{"compound": "reaction CHFI2(g) → CHFI(g) + I(g)", "method": "CCSD(T)//ωB97X-D3(BJ)", "remark": "not checked against measurements", "ΔE_diss(0 K) [eV]": 2.05}
{"compound": "gas-phase dissociation InH2(NEtMe) → InH2 + NEtMe", "method": "PBE0-D3(BJ)//ωB97X-D3(BJ)", "remark": "not checked against measurements", "ΔE_diss(0 K) [eV]": 2.53}
{"compound": "gas-phase dissociation Ru(EtCp)Me(CO)2 → RuMe(CO)2 + EtCp", "method": "ωB97M-V//ωB97X-D3(BJ)", "remark": "not checked against measurements", "ΔE_diss(0 K) [eV]": 4.22}
{"compound": "the gas-phase dissociation AsPhCl2 → AsCl2 + Ph", "method": "PBE0-D3(BJ)//ωB97X-D3(BJ)", "remark": "not checked against measurements", "ΔE_diss(0 K) [eV]": 3.02}
{"compound": "reaction SeCl(NCO)(g) → Se(NCO)(g) + Cl(g)", "method": "ωB97M-V//ωB97X-D3(BJ)", "remark": "not checked against measurements", "ΔE_diss(0 K) [eV]": 2.47}
{"compound": "the gas-phase dissociation GeCl3Br → GeCl2Br + Cl", "method": "B2GP-PLYP-D3(BJ)//ωB97X-D3(BJ)", "remark": "not checked against measurements", "ΔE_diss(0 K) [eV]": 3.71}
{"compound": "gas-phase dissociation Ru(C6H6)(cod) → Ru(cod) + C6H6", "system": "cod: 1,5-cyclooctadiene", "method": "ωB97M-V//ωB97X-D3(BJ)", "remark": "not checked against measurements", "ΔE_diss(0 K) [eV]": 2.50}
{"compound": "gas-phase dissociation InCl2(SMe) → InCl2 + SMe", "method": "r2SCAN-D4//ωB97X-D3(BJ)", "remark": "not checked against measurements", "ΔE_diss(0 K) [eV]": 2.65}
{"compound": "the gas-phase dissociation ZrO(OH)2 → ZrO(OH) + OH", "method": "r2SCAN-D4//ωB97X-D3(BJ)", "remark": "not checked against measurements", "ΔE_diss(0 K) [eV]": 5.09}
{"compound": "the gas-phase dissociation Re(OH)2 → Re(OH) + OH", "method": "r2SCAN-D4//ωB97X-D3(BJ)", "remark": "not checked against measurements; a ground state's spin is unsure", "ΔE_diss(0 K) [eV]": 4.64}
{"compound": "the gas-phase dissociation SiHF2I → SiHF2 + I", "method": "B2GP-PLYP-D3(BJ)//ωB97X-D3(BJ)", "remark": "not checked against measurements", "ΔE_diss(0 K) [eV]": 3.31}
{"compound": "the gas-phase dissociation ScCp2 → ScCp + Cp", "method": "r2SCAN-D4//ωB97X-D3(BJ)", "remark": "not checked against measurements", "ΔE_diss(0 K) [eV]": 4.34}
{"compound": "gas-phase dissociation TeMe(SMe) → Te(SMe) + CH3", "method": "B2GP-PLYP-D3(BJ)//ωB97X-D3(BJ)", "remark": "not checked against measurements", "ΔE_diss(0 K) [eV]": 2.07}
{"compound": "gas-phase dissociation MoCl5(NHMe) → MoCl5 + NHMe", "method": "r2SCAN-D4//ωB97X-D3(BJ)", "remark": "not checked against measurements", "ΔE_diss(0 K) [eV]": 1.60}
{"compound": "the gas-phase dissociation Si(nPr)(OMe) → Si(nPr) + OCH3", "method": "B2GP-PLYP-D3(BJ)//ωB97X-D3(BJ)", "remark": "not checked against measurements", "ΔE_diss(0 K) [eV]": 4.67}
{"compound": "the gas-phase dissociation SnMeI → SnMe + I", "method": "PBE0-D3(BJ)//ωB97X-D3(BJ)", "remark": "not checked against measurements", "ΔE_diss(0 K) [eV]": 2.85}
{"compound": "the gas-phase dissociation RhI(CO)3 → Rh(CO)3 + I", "method": "B2GP-PLYP-D3(BJ)//ωB97X-D3(BJ)", "remark": "not checked against measurements", "ΔE_diss(0 K) [eV]": 2.75}
{"compound": "gas-phase dissociation ZnCl(hmds) → Zn(hmds) + Cl", "system": "hmds: bis(trimethylsilyl)amido", "method": "ωB97M-V//ωB97X-D3(BJ)", "remark": "not checked against measurements", "ΔE_diss(0 K) [eV]": 4.65}
{"compound": "the gas-phase dissociation SiO2 → SiO + O", "method": "B2GP-PLYP-D3(BJ)//ωB97X-D3(BJ)", "remark": "not checked against measurements", "ΔE_diss(0 K) [eV]": 4.36}
{"compound": "the gas-phase dissociation VO(NH2)3 → VO(NH2)2 + NH2", "method": "CCSD(T)//ωB97X-D3(BJ)", "remark": "not checked against measurements; some of this molecule's thresholds have a large triples correction", "ΔE_diss(0 K) [eV]": 3.31}
{"compound": "gas-phase dissociation Zn(NEt2)2 → Zn(NEt2) + NEt2", "method": "ωB97M-V//ωB97X-D3(BJ)", "remark": "not checked against measurements", "ΔE_diss(0 K) [eV]": 3.15}
{"compound": "reaction BFI2(g) → BI2(g) + F(g)", "method": "B2GP-PLYP-D3(BJ)//ωB97X-D3(BJ)", "remark": "not checked against measurements", "ΔE_diss(0 K) [eV]": 6.83}
{"compound": "reaction SiH2(OH)2(g) → SiH(OH)2(g) + H(g)", "method": "r2SCAN-D4//ωB97X-D3(BJ)", "remark": "not checked against measurements", "ΔE_diss(0 K) [eV]": 3.80}
{"compound": "reaction Hf(SiCl3)Cl3(g) → Hf(SiCl3)Cl2(g) + Cl(g)", "method": "r2SCAN-D4//ωB97X-D3(BJ)", "remark": "not checked against measurements", "ΔE_diss(0 K) [eV]": 5.47}